When Ag migration by the vacancy mechanism in V2AlC in P63/mmc (on Al's site, paired with a vacancy of Al) is calculated with RPBE on r2SCAN geometries (remark: the same calculation in r2SCAN missed its lab check), the activation energy of diffusion at a fixed vacancy concentration is 0.79 eV.
When vacancy-mediated Cd diffusion in Al3Sc in Pm-3m, no. 221 (occupying the Al lattice site, associated with a missing Al atom) is calculated with DFT-r2SCAN (remark: this method missed its lab check), the activation energy of diffusion at a fixed vacancy concentration is 1.05 eV.
We ran optB86b-vdW on r2SCAN geometries on vacancy-mediated In diffusion in Ti5Si3 in P6_3/mcm, no. 193 (occupying the Ti lattice site, associated with a missing Ti atom) (remark: the same calculation in r2SCAN missed its lab check; an upper bound) and found that its activation energy of diffusion at a fixed vacancy concentration is 2.35 eV.
When vacancy-mediated W diffusion in IrSi in Pnma, no. 62 (at an Ir lattice site with a paired Ir vacancy, cell axes ordered b < a < c) is calculated with PBEsol on r2SCAN geometries (remark: the same calculation in r2SCAN missed its lab check; a lower path may be missing), the activation energy of diffusion at a fixed vacancy concentration is 3.23 eV.